Bi2Sr2O2Se3 in C2/m, No. 12 was studied in r2SCAN+SOC (remark: The undoped crystal's own electrons and holes change the coefficient by 10 μV/K or more up to 10¹⁸ per cm³ at 900 K, and the second set's often at heavier doping and lower temperature too. Those values hang on the gap, and on giving electrons and holes the same relaxation time. r2SCAN usually makes a gap too narrow. HSE06 gives these bands a gap of 1.25 eV), where its S (undoped, 600 K) equals 140 uV/K and its S (undoped, 900 K) equals 132 uV/K.

Within r2SCAN+rVV10, Ca5Se4S in Immm (at 300 K) is found to have a wavenumber below which modes carry 50% of the heat in a polycrystal with 100 nm grains of 95 cm^-1 and a wavenumber below which modes carry 90% of the heat in a polycrystal with 100 nm grains of 156 cm^-1.

Within r2SCAN+U and HSE06, SnMn2ZnO6 in R3, No. 146 is found to have an εs of 16.5.

Ni4SrO8 in R-3m, No. 166 was studied in PBEsol+U, where its ion-clamped dielectric constant equals 6.52, its lattice contribution to the static dielectric constant equals 3.95, its optical refractive index equals 2.55, its Δn equals 1.094, its normal-incidence reflectance below the band gap equals 0.191 and its optical polarizability equals 25.6 Å³ per formula unit.

InYBa2Te5 in Cmc2_1, No. 36 was studied in r2SCAN+rVV10, where its RMS atomic displacement (Ba, a axis, 298 K) equals 0.106 Å, its rms displacement of Ba along the b axis at 298 K equals 0.128 Å, its root-mean-square displacement of barium along the c axis at 298 K equals 0.128 Å, its RMS atomic displacement (Y, a axis, 298 K) equals 0.103 Å, its rms displacement of Y along the b axis at 298 K equals 0.116 Å and its root-mean-square displacement of yttrium along the c axis at 298 K equals 0.113 Å.

Sn2Al2Ba3 in Immm, No. 71 was studied in r²SCAN, where its RMS atomic displacement (Sn, a axis, 298 K) equals 0.093 Å, its rms displacement of Sn along the b axis at 298 K equals 0.119 Å and its root-mean-square displacement of tin along the c axis at 298 K equals 0.107 Å.

V2Ti2O7 in P1, No. 1 was studied in r2SCAN+U and HSE06, where its largest ωLO among the polar modes equals 864 cm^-1.

Within r2SCAN+SOC, holes in HgMg2Se3 in Cc, No. 9 is found to have a thermoelectric power at 900 K and a carrier density of 1e+18 cm⁻³ of 731 uV/K, a thermoelectric power at 900 K and a carrier density of 1e+19 cm⁻³ of 532 uV/K, a thermoelectric power at 900 K and a carrier density of 1e+20 cm⁻³ of 336 uV/K and a thermoelectric power at 900 K and a carrier density of 1e+21 cm⁻³ of 152 uV/K.